Calculated properties

At the HSEsol level, CrRu2Rh6 (C2/m, no. 12) (-1.2% (001) biaxial strain) shows a computed band gap of 0.00 eV.